Calculated properties

BiInTi6 [Pm-3] / r2SCAN / density of states within about 0.4 eV of the Fermi level 1.417 states/eV per atom
YMg5 [R32], V_Mg^0 defect (next to 10 Mg and 2 Y), 24-atom cell / revTPSS / density of states within about 0.4 eV of the Fermi level 0.642 states/eV per atom
Ti3AlC [R-3m] / LDA / density of states within about 0.4 eV of the Fermi level 0.700 states/eV per atom
In3Rh4Mg [I4/mmm] / EV93 / density of states within about 0.4 eV of the Fermi level 0.262 states/eV per atom
AlFe4Hf [F-43m], Zr_Hf defect, 1 in 4 / r2SCAN+rVV10 / density of states within about 0.4 eV of the Fermi level 0.716 states/eV per atom / spin polarisation near the Fermi level -19.09 % / net spin moment of the cell 29.29 μB / largest spin moment on one atom 2.223 μB
PdNi5Se8 [I-4m2], neutral Pd-on-Ni antisite (6-fold site), 28-atom cell / optB86b-vdW / density of states within about 0.4 eV of the Fermi level 0.604 states/eV per atom
Co5Se8 [I-4m2], neutral Se vacancy (3-fold site), 26-atom cell / LDA / density of states within about 0.4 eV of the Fermi level 0.797 states/eV per atom
Sn5Mg2 [P4/mbm] / r2SCAN (remark: doubtful) / density of states within about 0.4 eV of the Fermi level 0.423 states/eV per atom
Pb2V3Ti3O [P1] / LDA / density of states within about 0.4 eV of the Fermi level 0.796 states/eV per atom
Zr2Hf6C3N5 [Cm] / SOGGA / density of states within about 0.4 eV of the Fermi level 0.248 states/eV per atom
CrMo3Nb4 [P4/mmm], vanadium substituting for Nb (8-fold site), 1 in 16 / HSE06 / density of states within about 0.4 eV of the Fermi level 0.646 states/eV per atom
IrZr6Sb2 [P31m] / SCAN+rVV10 / density of states within about 0.4 eV of the Fermi level 0.775 states/eV per atom
InTi3S6 [R-3], Ti_i^0 defect, 40-atom cell / HSE06 / density of states within about 0.4 eV of the Fermi level 0.309 states/eV per atom
In6AuSr2 [P-3m1] / v2-sregTM / density of states within about 0.4 eV of the Fermi level 0.518 states/eV per atom
CrMoC2 [P-3m1], V_C^0 defect (site 1 of 2), 32-atom cell / HSE06 / density of states within about 0.4 eV of the Fermi level 0.358 states/eV per atom
Ti3WZrC5 [R3m] / PBEsol / density of states within about 0.4 eV of the Fermi level 0.272 states/eV per atom
Ni14VSi [P4/mmm], v_Ni^0 defect (site 4 of 5), 32-atom cell / r2SCAN (remark: doubtful) / density of states within about 0.4 eV of the Fermi level 0.957 states/eV per atom / spin polarisation near the Fermi level -55.41 % / net spin moment of the cell 11.21 μB / largest spin moment on one atom 0.872 μB
Al2NiRu4Ge3 [Cm] / PBEsol / density of states within about 0.4 eV of the Fermi level 0.392 states/eV per atom / highest zone-centre vibration of the computed cell 337.1 cm⁻¹ / energy of mixing from Ru4NiGe5 and Ru4NiAl5 in the C2/m structure -42.48 meV/atom
Zn4Pt2La3 [C2/m] / HSE06 / density of states within about 0.4 eV of the Fermi level 0.606 states/eV per atom
Cu2AgNi [P4/mmm] / HSE06 / density of states within about 0.4 eV of the Fermi level 0.296 states/eV per atom
ZnTiSc2N [P2/m], In_Zn defect, 1 in 6 / WC / density of states within about 0.4 eV of the Fermi level 0.584 states/eV per atom
Sc3Mg5 [Cmmm], Nb_Sc defect (14-fold site), 1 in 12 / HSE06 / density of states within about 0.4 eV of the Fermi level 0.606 states/eV per atom
GeSi12C [R3m], Ga substituting for Ge, 1 in 4 / HSE06 / density of states within about 0.4 eV of the Fermi level 0.063 states/eV per atom
Ti2TaNbC4 [R-3m] / PBEsol / density of states within about 0.4 eV of the Fermi level 0.300 states/eV per atom
PtScGe [Pnma] / HSE03 / density of states within about 0.4 eV of the Fermi level 0.314 states/eV per atom
NiTi2 [Fd-3m], Mg_Ti defect (14-fold site), 1 in 16 / HSE06 / density of states within about 0.4 eV of the Fermi level 0.472 states/eV per atom
MoWV2Si8 [P2/m], Bi_Si defect (next to 1 Mo, 5 Si, 2 V and 2 W), 1 in 16 / PBEsol / density of states within about 0.4 eV of the Fermi level 0.309 states/eV per atom
Zr3AlCN [P-3m1], neutral Zr vacancy (next to 3 C), 36-atom cell / N12 / density of states within about 0.4 eV of the Fermi level 0.445 states/eV per atom
Ir2MnTa [P4/mmm] / PBEsol / density of states within about 0.4 eV of the Fermi level 0.744 states/eV per atom / spin polarisation near the Fermi level -30.12 % / largest spin moment on one atom 2.053 μB
VCa6O8 [I4/mmm] / r2SCAN (remark: doubtful: the average over energy may be far from the value at the Fermi level itself, and can even change the other way) / density of states within about 0.4 eV of the Fermi level 0.270 states/eV per atom
AlMg4Ca5 [P4/mmm] / HSE06 / density of states within about 0.4 eV of the Fermi level 0.613 states/eV per atom
Ga4Zn3PtLa2 [P-4m2], Zn_La^0 defect, 30-atom cell / PBEsol / density of states within about 0.4 eV of the Fermi level 0.425 states/eV per atom